Computed values

Calculations on a molybdenum-for-indium substitution (Mo_In) in c-In2O3 (In site with 6 O ligands, mean bond length 2.19 Å, net spin moment 1 μB when the charge is +2 and 2 μB when it is +1, metastable geometry at charge +2) with r2SCAN (remark: this method missed its lab check) yield a transition level above valence band (+2/+1) of 1.58 eV and a transition level below conduction band (+2/+1) of 0.09 eV.
Calculations on an interstitial cobalt atom (Co_i) in monoclinic HfO2 (spin magnetic moments of 1 and 0 μB in charge states -2 and -3, respectively) with r2SCAN (remark: one charge is never the lowest (negative U); may be a broken-symmetry spin state; this method missed its lab check) yield a transition level above valence band (-2/-3) of 4.23 eV and a transition level below conduction band (-2/-3) of 0.36 eV.
With G₀W₀@r2SCAN + r2SCAN relaxation energies, we obtain for a cadmium-for-carbon substitution (Cd_C) in zinc-blende SiC (remark: a lower state may be missing; an unsure finite-size correction; a doubtful quasiparticle; not converged with the cell's size; not checked against measurements) a transition level above valence band (+3/+2) of 1.18 eV.
Calculations on an extra Mg atom in hydrogenated amorphous silicon nitride (SiN:H) with 20% H (mean over cells' lowest sites) with HSE06 on r2SCAN geometries (remark: not checked against measurements; the glass is a bond-switching model; the guest binds to a flaw of the glass in some cells; a charge between them is left out, as it didn't stay on the guest) yield a transition level above valence band (+2/0) of 2.27 eV.
With HSE06, we obtain for an interstitial nitrogen atom (N_i) in ferroelectric LiTaO3 (remark: a lower state may be missing; the host's gap is unsure; this method missed its lab check) a transition level above valence band (-1/-3) of 4.25 eV and a transition level below conduction band (-1/-3) of 1.23 eV.
Calculations on a nitrogen–silicon divacancy (V_N–V_Si) in β-Si3N4 [P6_3/m, No. 176] (N site with Si coordination number 3 and average bond distance 1.73 Å, supercell moment 3 μB for charge +2, 2 μB for charge +1) with HSE06 (remark: the same atoms are lower as another defect; the spin is unsure) yield a transition level above valence band (+2/+1) of 0.38 eV and a transition level below conduction band (+2/+1) of 5.39 eV.
With G₀W₀@r2SCAN + r2SCAN+rVV10 relaxation energies, we obtain for an aluminum-for-germanium substitution (Al_Ge) in ordered GeSe0.75S0.25 [P-1, No. 2] (ordered alloy, Wyckoff position 2i with 1 S and 2 Se neighbors at an average distance of 2.53 Å) (remark: a charge may not be stable; not converged with the cell's size; not checked against measurements) a transition level above valence band (+1/0) of 0.75 eV and a transition level above valence band (0/-1) of 0.86 eV.
Calculations on Fe on Ga's site in α-Ga2O3 [R-3c] with DD-RSH-CAM (remark: less sure for a partly filled d or f shell; a charge may not be stable; the host's gap may be too wide; this method missed its lab check) yield a transition level above valence band (+2/+1) of 1.08 eV, a transition level below conduction band (+2/+1) of 4.82 eV, a transition level above valence band (+1/0) of 1.27 eV and a transition level below conduction band (+1/0) of 4.63 eV.
With r2SCAN, we obtain for a vacancy of O next to interstitial H in Si2N2O [Cmc21] (in its lowest form at each charge) (remark: one charge would lose its carrier to a band; not checked against measurements) a transition level above valence band (-1/-2) of 5.68 eV, a pressure coefficient of the transition level's height above the valence band (-1/-2) of 38 meV/GPa and a pressure coefficient of the transition level's depth below the conduction band (-1/-2) of 28 meV/GPa.
Calculations on single Cl adatom on a freestanding 1T-ZrSe2 monolayer with rev-vdW-DF2 (remark: depends on the cell's size; one charge is never the lowest in HSE06 (negative U); such values missed their lab check) yield a transition level above valence band (+1/0) of -0.25 eV, a transition level below conduction band (+1/0) of 0.70 eV and a transition level relative to the vacuum level (+1/0) of -6.01 eV.
Calculations on a rhenium-for-lanthanum substitution (Re_La) in hexagonal La2O3 with r2SCAN with HSE06 band edges (remark: spin-orbit coupling matters here, and is left out; less sure for a partly filled d or f shell; r2SCAN misplaces the host's 4f levels; the host's gap may be too narrow) yield a transition level above valence band (0/-1) of 3.33 eV, a transition level below conduction band (0/-1) of 1.95 eV, a transition level above valence band (-1/-2) of 4.48 eV and a transition level below conduction band (-1/-2) of 0.80 eV.
Calculations on interstitial Na in anatase TiO2 [I41/amd] with r2SCAN with HSE06 band edges + a hydrogenic model with r2SCAN's band mass (remark: a lower state may be missing; the host's gap is unsure) yield a transition level above valence band (+1/0) of 3.63 eV and a transition level below conduction band (+1/0) of 0.00 eV.
With HSE06, we obtain for Al_W defect in a free-standing 2H-WS2 monolayer (remark: a charge is only barely stable; such values missed their lab check) a transition level above valence band (+1/0) of 0.06 eV, a transition level below conduction band (+1/0) of 2.30 eV and a transition level relative to the vacuum level (+1/0) of -6.05 eV.
With r2SCAN, we obtain for the silicon–oxygen complex (Si_Zr–O_i) in monoclinic ZrO2 (minimum-energy configuration at every charge state) (remark: not checked against measurements) a transition level above valence band (+1/0) of 0.62 eV, a pressure coefficient of the transition level's height above the valence band (+1/0) of 2 meV/GPa and a pressure coefficient of the transition level's depth below the conduction band (+1/0) of -1 meV/GPa.
With DD-RSH-CAM + a hydrogenic model with r2SCAN's band mass, we obtain for a hafnium-for-antimony substitution (Hf_Sb) in tellurantimony (Sb2Te3) (remark: an unsure finite-size correction; spin-orbit coupling matters here, and is left out; less sure for a partly filled d or f shell; this method missed its lab check) a transition level above valence band (+1/0) of 0.28 eV and a transition level below conduction band (+1/0) of 0.00 eV.
With DD-RSH-CAM, we obtain for a gallium-for-germanium substitution (Ga_Ge) in alpha-quartz GeO2 [P3_121, No. 152] (remark: not converged with the cell's size; the host's gap may be too wide; this method missed its lab check) a transition level above valence band (+3/0) of 3.23 eV and a transition level below conduction band (+3/0) of 5.44 eV.
Calculations on the F_S substitution with a neighbouring V_S on the far side of free-standing 1L 2H-MoS2 with HSE06 (remark: such values missed their lab check) yield a transition level above valence band (+1/0) of 0.78 eV, a transition level below conduction band (+1/0) of 1.44 eV, a transition level relative to the vacuum level (+1/0) of -5.60 eV, a transition level above valence band (0/-1) of 1.85 eV, a transition level below conduction band (0/-1) of 0.37 eV and a transition level relative to the vacuum level (0/-1) of -4.53 eV.
Calculations on La on C's site in C [Fd-3m] with DD-RSH-CAM (remark: not converged with the cell's size; less sure for a partly filled d or f shell; this method missed its lab check) yield a transition level above valence band (+1/0) of 2.28 eV, a transition level below conduction band (+1/0) of 3.27 eV, a transition level above valence band (0/-1) of 2.91 eV and a transition level below conduction band (0/-1) of 2.64 eV.
Calculations on interstitial Pt in MgO [Fm-3m] with G₀W₀@r2SCAN + r2SCAN relaxation energies (remark: a lower state may be missing; spin-orbit coupling matters here, and is left out; less sure for a partly filled d or f shell; the host's gap may be too narrow; not converged with the cell's size; not checked against measurements) yield a transition level above valence band (+1/0) of 3.30 eV.
With G₀W₀@r2SCAN + r2SCAN relaxation energies, we obtain for an interstitial silver atom (Ag_i) in AlAs (remark: a lower state may be missing; less sure for a partly filled d or f shell; not converged with the cell's size; not checked against measurements) a transition level above valence band (+1/0) of 2.09 eV.
Calculations on an extra La atom in amorphous SiO2 with one OH group to six Si (mean over cells' lowest sites) with r2SCAN+rVV10 on r2SCAN geometries (remark: not checked against measurements; the glass is a bond-switching model) yield a transition level above valence band (+3/+1) of 1.59 eV and a transition level above valence band (+1/0) of 5.63 eV.
With dielectric-dependent range-separated hybrid r2SCAN, we obtain for Bi_O in free-standing monolayer BiOCl (remark: the same atoms are lower as another defect; one charge is never the lowest in HSE06 (negative U); such values missed their lab check) a transition level above valence band (+1/0) of 2.97 eV, a transition level below conduction band (+1/0) of 1.97 eV, a transition level relative to the vacuum level (+1/0) of -5.84 eV, a transition level above valence band (0/-1) of 2.78 eV, a transition level below conduction band (0/-1) of 2.15 eV and a transition level relative to the vacuum level (0/-1) of -6.02 eV.
With DD-RSH-CAM, we obtain for interstitial Cu in HfZrO4 [Cmmm] (remark: a lower state may be missing; less sure for a partly filled d or f shell; this method missed its lab check) a transition level above valence band (+3/+2) of 0.87 eV, a transition level below conduction band (+3/+2) of 5.58 eV, a transition level above valence band (+2/+1) of 4.01 eV and a transition level below conduction band (+2/+1) of 2.44 eV.
With HSE06, we obtain for Te on Si's site next to a vacancy of Si in diamond cubic Si [Fd-3m] (net spin 2 μB at charge 0 and 1 μB at charge -1) (remark: the spin is unsure) a transition level above valence band (0/-1) of 0.94 eV and a transition level below conduction band (0/-1) of 0.20 eV.
Calculations on interstitial O in α-Al2O3 [R-3c] (net spin 1 μB at charge +1 and 0 μB at charge 0) with HSE06 yield a transition level above valence band (+1/0) of 1.23 eV and a transition level below conduction band (+1/0) of 6.89 eV.
With G₀W₀@r2SCAN + r2SCAN+rVV10 relaxation energies, we obtain for P on Ga's site in zinc-blende GaSb [F-43m] (remark: an unsure finite-size correction; spin-orbit coupling matters here, and is left out; not converged with the cell's size; not checked against measurements) a transition level above valence band (+1/0) of 0.54 eV.
Calculations on a phosphorus-for-oxygen substitution (P_O) in InGaZnO4 [P2/m, No. 10] (cation-ordered model, O sublattice site surrounded by 3 In + 1 Zn at 2.12 Å on average, spin moment 0 μB at charge +7 and 1 μB at charge +6, higher-energy local minimum at charge +6) with HISS (remark: it has rearranged away from the named sites; one charge is never the lowest (negative U); an unsure charge correction; this method missed its lab check) yield a transition level above valence band (+7/+6) of 2.36 eV and a transition level below conduction band (+7/+6) of 1.69 eV.
Calculations on an extra Ni atom in amorphous Si3N4 (mean over cells' lowest sites) with r2SCAN+rVV10 on r2SCAN geometries (remark: not checked against measurements; a learned potential made the glass; the guest binds to a flaw of the glass in some cells; charge or spin leaves the guest in some cells) yield a transition level above valence band (0/-1) of 2.20 eV.
With HSE06, we obtain for an interstitial tantalum atom (Ta_i) in cubic CdS [F-43m, No. 216] (remark: a lower state may be missing; spin-orbit coupling matters here, and is left out; less sure for a partly filled d or f shell; an unsure finite-size correction; this method missed its lab check) a transition level above valence band (+5/+4) of 0.45 eV and a transition level below conduction band (+5/+4) of 1.66 eV.
With DD-RSH-CAM, we obtain for an interstitial zinc atom (Zn_i) in HfSiO4 [I4_1/amd, No. 141] (remark: a lower state may be missing; this method missed its lab check) a transition level above valence band (+2/0) of 6.36 eV, a transition level below conduction band (+2/0) of 2.50 eV, a transition level above valence band (0/-2) of 7.34 eV and a transition level below conduction band (0/-2) of 1.53 eV.
With r2SCAN, we obtain for the nitrogen-on-oxygen substitutional defect in amorphous indium-gallium-zinc oxide (In:Ga:Zn molar ratio of 1:4:1) (O site, d(Ga–O) = 1.83, 1.92, 2.15 Å in the defect-free cell) (remark: a learned potential made the glass; not checked against measurements, and a related check on crystals missed; one site in one model; includes a lasting rearrangement of the glass) a transition level above valence band (+1/-1) of 0.90 eV.
With HSE06, we obtain for the nitrogen-on-oxygen substitutional defect in amorphous indium-gallium-zinc oxide (In:Ga:Zn molar ratio of 4:2:3) (O site, d(In–O) = 2.07, 2.10, 2.17 Å in the defect-free cell) (remark: a learned potential made the glass; not checked against measurements, and a related check on crystals missed; one site in one model) a transition level above valence band (+1/-1) of 1.74 eV.